DFT results

We ran ωB97M-V//ωB97X-D3(BJ) on the gas-phase ligand exchange Nb(CH3O)5 + Si2H6 → NbH(CH3O)4 + CH3OSiH2SiH3 (remark: not checked against measurements) and found that its reaction enthalpy at 298 K is 35.5 kJ/mol, its Gibbs energy of reaction at 100 °C and 1 bar is 28.1 kJ/mol, its Gibbs energy of reaction at 200 °C and 1 bar is 26.8 kJ/mol, its Gibbs energy of reaction at 300 °C and 1 bar is 25.8 kJ/mol and its Gibbs energy of reaction at 400 °C and 1 bar is 24.8 kJ/mol.
When HfCo<sub>2</sub>Si<sub>2</sub> in I4/mmm, #139 is calculated with RPBE (remark: not checked against measurements), the product ρλ of resistivity and mean free path (constant mean free path, along a) is 16.9 ×10⁻¹⁶ Ω m², the product ρλ of resistivity and mean free path (constant mean free path, along c) is 8.43 ×10⁻¹⁶ Ω m² and the product ρλ of resistivity and mean free path (constant mean free path, averaged over directions) is 12.7 ×10⁻¹⁶ Ω m².